First-principles data

fluorinated α-Al2O3(0001), with 15.3 F per nm², ligand transfer F* + AlCl(CH3)2 → CH3* + AlFCl(CH3), which hands CH3 to a top Al atom (originally bonded to 3 O and 3 F; already with 1 CH3 in place of as many F), 1.37 nm² cell by ωB97M-V//r2SCAN+rVV10 (remark: r2SCAN+rVV10 missed its lab check on barriers; a lower path may exist; a surface atom is also pulled from its site; other bonds change too; the product has a lower form) => overall barrier (largest rise from any state to a later one, desorption included) 2.26 eV
α-cristobalite SiO2(101) surface with a single-silanol density of 4.9 nm⁻², reaction O-Ni(acac)* + NH3 → O-Ni(NH2)* + Hacac (co-reactant's ligand exchange; following O-H* + Ni(acac)2 → O-Ni(acac)* + Hacac; the grafted Ni is bonded to one O and one OH of the surface), surface cell area 1.63 nm² by HSE06-D3(BJ)//r2SCAN+rVV10 (remark: not checked against measurements) => adsorption energy before reaction (negative if bound) -0.83 eV, reaction energy (from the separated reactants to the separated products, at the best site found) 1.45 eV
a-In-Zn-O (cation ratio In:Zn = 1:3), O atom (neighbours Zn at 2.06 Å (which has 3 O), In at 2.12 Å (5 O), In at 2.17 Å (5 O), In at 2.33 Å (6 O); 2.72 Å from the defect) at an O vacancy (charge 0; the missing O was bonded to 1 In and 3 Zn; nearest metals Zn at 1.6 Å, Zn at 1.8 Å, Zn at 1.8 Å, In at 2.6 Å and Zn at 3.1 Å) by HSE06 on r2SCAN geometries (remark: such values missed their lab check; a learned potential made the glass) => quadrupole coupling C_Q of ¹⁷O -3.98 MHz, field-gradient asymmetry η 0.40
2H-WS2, (Ta_W + N_S) complex, 2H polytype, at the measured lattice, charge 0, Cs symmetry, local vibrational mode: the 4th highest of 4, mostly of atoms other than the defect's N, in a phonon gap by DFT-r2SCAN (remark: its lab check passed, but had no case like this) => harmonic wavenumber 201 cm-1
HBr adsorbed on bare monoclinic ZrO2(001), coverage 0.93 per nm², reacted: split into Br (on Zr) and H (on O), 1 Br-H bond opened by r2SCAN+rVV10 (remark: the surface is metastable, as it has a lower form) => nonlocal dispersion term of the adsorption energy -0.22 eV
HfO2 (Pca21), Si on Hf's site next to Y on Hf's site, charge -1, C1 symmetry, local vibrational mode: the highest of 3, mainly a stretch of O-Si by HSE06 at r2SCAN's lattice (remark: its lab check passed, but had no case like this) => harmonic wavenumber 847 cm-1
ZnInGaO4 (No. 160), Mg_In, ordered host, 1×10²⁰ defects per cm³ in charge state -1, excluding free-carrier scattering by PBEsol (partly with r2SCAN force constants) + T-matrix and Boltzmann transport (remark: the same calculation in r2SCAN missed its lab check on dopants that give free carriers; the defect's scattering is probably a little low; the real, disordered material conducts heat much less well) => lattice thermal conductivity at 300 K (along c) 15.9 W/(m K)
Ir(C2H4)2(acac) adsorbed on Ir(111) precovered with 7.4 O per nm², 1.61 nm² cell, acac: acetylacetonate by optB88-vdW//rev-vdW-DF2 (remark: the same calculation in rev-vdW-DF2 missed its lab check on clean surfaces; it may split as it lands) => change in adsorption energy from the clean surface (positive if weaker) 0.81 eV
SiH3SiHSiH3 adsorbed on Si-terminated CoSi2(111) precovered with 3.4 ethylcyclopentadienyl (EtCp) per nm², 1.49 nm² surface supercell by rev-vdW-DF2 (remark: this method missed its lab check on clean surfaces; an adsorbate has partly split; the layer has a lower arrangement that the search missed) => formation energy (against SiH4(g) and H2(g)) 0.58 eV
amorphous Ga2O3, O atom (bonded to 3 Ga; 3.49 Å from the defect) at an O vacancy holding one H (charge +1; as H on metal; the missing O was bonded to 3 Ga; nearest metals Ga at 1.6 Å, Ga at 2.8 Å, Ga at 3.0 Å, Ga at 3.1 Å and Ga at 3.3 Å) by LAK on r2SCAN geometries (remark: such values missed their lab check; a learned potential made the glass) => quadrupole coupling C_Q of ¹⁷O 4.39 MHz
bare θ-TaN(0001), ending in Ta, surface Ta atom (bonded to 3 N, and to Cl of the adsorbate; level with the adsorbate-free surface's top heavy atom; one of 2 alike) beside reacted SiMe3Cl (split into C2H6Si (on Ta), CH3 (on Ta) and Cl (on Ta)), coverage 1.12 × 10¹⁴ cm⁻² by PBEsol ΔSCF on r2SCAN+rVV10 geometries (remark: its lab check passed, but had no case like this; the surface is metastable, as it has a lower form; other products may be lower) => core-level Ta 4f7/2 binding-energy shift (relative to the substrate's own line) -0.62 eV
AuAl2 (No. 225), C at a vacancy of Au near Au on Al's site by PBEsol + defect scattering theory (remark: not checked against measurements; less reliable, as a host atom has left its site; spin-orbit coupling would change it) => residual resistivity in the dilute limit 15.6 μΩ cm per at.%